First-principles data

reaction CH3OH* → CH3* + OH* on Rh(211) precovered with 1.7 (EtCp) per nm², 1.78 nm² cell / optB88-vdW//rev-vdW-DF2 (remark: the same calculation in rev-vdW-DF2 missed its lab check on clean surfaces' barriers; a lower path, on which other bonds change too, may exist; the clean surface's cell may differ in width) / coverage-induced shift of the transition-state energy from its clean-surface value, both relative to the gas phase 0.19 eV
N dangling bond + F, backed by two Si, near the interface of Si3N4 on polar GaN faces, 5.4 Å into the amorphous Si3N4 from interface 1, the Ga face, (0001), of GaN against Si3N4 / HSE06 (remark: one site in one model; the site was built around H, so may be tight; a lower structure may be missing; the passivant doesn't stay bonded at the defect; the defect moves or rebonds away from this site; not checked against measurements) / detachment energy of fluorine as a free atom, with the charge state staying at -1 3.05 eV / F removal energy referenced to the free atom at EF = (Ec + Ev)/2 of GaN (positive if bound) 2.86 eV / binding energy relative to an isolated F atom with the Fermi level at the conduction band minimum of GaN (positive = bound) 3.61 eV
bixbyite In2O3 in Ia-3, Mo at the In position neighboring an O self-interstitial, charge +1, C1 symmetry / r2SCAN / O-Mo bond distance at the defect site 1.794 Å / net μ_spin 0 μ_B
TaSi2 in P6_222, isolated 0.87 nm thick (0001) slab, 4 atomic layers, 300 K, current along [11-20] / RPBE on rescaled r²SCAN geometries (remark: not checked against measurements) / width-normalised Sharvin conductance GSh/W 6.53 G₀/nm / Sharvin conductance per unit cross section GSh/A 0.573 ×10¹⁵ S/m² / per-area ballistic conductance ratio (G/A)/(G/A)_bulk 1.55 / electrical conductivity normalized to the bulk value for the same constant relaxation time 1.29
dissociation of adsorbed HfH(NH2)Cl2 into adsorbed Hf(NH2)Cl2 and H on the Hf/N-terminated HfN(100) surface / optB88-vdW//rev-vdW-DF2 (remark: the same calculation in rev-vdW-DF2 missed its lab check) / forward activation barrier from the adsorbed reactant 1.50 eV
Ti2AlC in P6_3/mmc, vacancy-assisted W migration, starting from W on Al's site and a vacancy of Al, whose lowest pair has W moved to Ti's site / PBEsol on r²SCAN geometries (remark: the same calculation in r2SCAN missed its lab check) / activation energy for diffusion with a frozen-in vacancy concentration 0.75 eV
aqueous reaction of water with the SiGe model cluster GeH2(SiH3)-OH that breaks the Ge–O bond, 3 further explicit waters, in pure water, associative path / PBE0-D3(BJ)/SMD//B3LYP-D4 (remark: this method missed its lab check) / relative Gibbs energy of the pre-reactive complex (25 °C, separated reactants as zero) 10.8 kJ/mol / ΔG(separated reactants → intermediate adduct) at 25 °C 98.5 kJ/mol / relative free energy of the product complex (PC) at 25 °C, with the sum of the isolated reactants set to zero 9.5 kJ/mol
reaction Ru(cymene)(tmm)* → Ru(cyclo[C(CH(CH3)2)CHCHC(CH2)CHCH])(tmm)* + H* on Ru(0001) precovered with 7.5 CO per nm², 1.59 nm² cell, cymene: p-cymene, tmm: trimethylenemethane / optB88-vdW//rev-vdW-DF2 (remark: the same calculation in rev-vdW-DF2 missed its lab check on clean surfaces' barriers; any barrier to entering the layer is left out) / ETS relative to the gas-phase reactant -1.02 eV
SiH3(NMe2) adsorbed on amorphous Ta2O5 with 4.7 OH per nm², coverage 0.79 per nm², intact / ωB97M-V//r²SCAN+rVV10 (remark: not checked against measurements; one small patch, and a learned potential made the glass; the surface is metastable, as it has a lower form) / electronic adsorption energy ΔE_ads, exothermic negative -1.42 eV
diamond-cubic Ge in Fd-3m, C on Ge's site next to N on Ge's site, in its lowest form at each charge / r2SCAN / (-/0) CTL above the VBM 0.17 eV / dε(0/-1)/dP, referenced to the VBM -1 meV/GPa / linear pressure coefficient of E_CBM − ε(0/-1) 48 meV/GPa
gas-phase dissociative electron attachment e⁻ + Nb(O)HEt2 → NbHEt2⁻ (rearranged) + O / CCSD(T)//ωB97X-D3(BJ) (remark: not checked against measurements; some of this molecule's thresholds have a large triples correction) / thermochemical threshold at 0 K 7.44 eV
hydroxylated monoclinic HfO2(-111) surface with terminal and bridging OH densities of 2.3 and 2.3 nm⁻², respectively, reaction O-SiH2(NEt2)* + H2O → O-SiH2(OH)* + HNEt2 (co-reactant's ligand exchange; following O-H* + SiH2(NEt2)2 → O-SiH2(NEt2)* + HNEt2; the grafted Si is bonded to one O of the surface), 1.31 nm² cell / r²SCAN+rVV10 (remark: this method missed its lab check on barriers; a higher saddle may lie on the way; the barrier may be largely the molecule's release from another site) / Ea from the adsorbed state 0.88 eV / transition state energy with respect to the isolated reactants -0.53 eV / activation energy of the reverse reaction starting from an intermediate 0.44 eV / overall activation energy, largest rise from any state to a later one, with desorption included 0.95 eV
clean (0001) face of Al2O3 in the alpha phase, surface O atom (bonded to 3 Al, and to S of the adsorbate; 0.1 Å below the adsorbate-free surface's top heavy atom) beside reacted SF4 (split into F3S (on O) and F (on Al)), coverage 0.73 per nm² / r²SCAN on r²SCAN+rVV10 geometries (remark: other products may be lower) / Bader charge on O in the ground state -1.49 e / Bader charge of O with the core hole (hole charge included) -0.90 e
AlN, Hf at the Al position neighboring Li at the Al position, charge 0, spin 1/2, about C1 symmetry, nucleus: Al with 4 N at 1.87 to 1.89 Å, 1.89 Å from the atom with the most spin, the lower in isotropic coupling's size of 2 such / PBEsol on HSE06 geometries / N↑ − N↓ in the atom's Voronoi cell 0.001 electrons
HfZrO4 in Pc, Al on Zr's site next to Y on Zr's site, polar orthorhombic phase, Hf and Zr in alternate (001) planes, charge 0, atom: O with 1 O at 1.50 Å, 1 Al at 1.88 Å and 1 Hf at 2.31 Å, 1.9 Å from the defect / r²SCAN ΔSCF (remark: such values missed their lab check; less sure, as charge may have moved towards the hole) / O 1s BE shift referenced to the same crystallographic site in the pristine host 2.82 eV / O 1s binding energy minus its site-averaged value in the defect-free lattice 2.60 eV / final-state contribution to the O 1s core-level shift relative to the same site in the perfect crystal 0.26 eV
Al in Fm-3m, gold replacing aluminum at the 60-degree (1/2)⟨110⟩ dislocation, Burgers vector 1/2⟨110⟩, line along ⟨110⟩, glide plane (111), one defect per 8.5 Å of line / r²SCAN on PBEsol geometries (remark: this method missed its lab check) / dislocation binding energy Eb (Eb > 0 means attraction) 0.14 eV